Calculated properties

When the gas-phase ligand exchange Sc(acac)3 + BH3 → ScH(acac)2 + BH2OC(CH3)(CHC(CH3)(O)) (acac: acetylacetonate) is calculated with ωB97X-D3(BJ), the new Sc–H bond length in the first product is 1.82 Å, the Mayer bond index for the Sc-H bond formed in the first product is 0.94, the Sc Hirshfeld charge (first product) is 0.52 e, the B-O bond length in the second product (bond formed by the reaction) is 1.53 Å, the MBO(B–O) for the new bond in the second product is 1.58 and the Hirshfeld atomic charge of B in the second reaction product is 0.06 e.
We ran ωB97X-D3(BJ) on gaseous ScH(NMe2)2⁻ (doublet, anion of: bis(dimethylamido)hydridoscandium) and found that its center–ligand internuclear distance R(Sc–H) is 1.919 Å, its center–ligand internuclear distance R(Sc–N) is 2.035 Å, its smallest H–Sc–N valence angle is 112 degrees, its maximum H-Sc-N angle is 113 degrees and its N–Sc–N valence angle is 109 degrees.
When the gas-phase ligand exchange ScCp2Cl + Si2H6 → ScHCp2 + SiH3SiH2Cl is calculated with ωB97X-D3(BJ), the new Sc–H bond length in the first product is 1.82 Å, the Mayer bond index for the Sc-H bond formed in the first product is 0.96, the Sc Hirshfeld charge (first product) is 0.40 e, the Si-Cl bond length in the second product (bond formed by the reaction) is 2.06 Å, the MBO(Si–Cl) for the new bond in the second product is 1.11 and the partial atomic charge (Hirshfeld) of the reaction-center Si in product 2 is 0.25 e.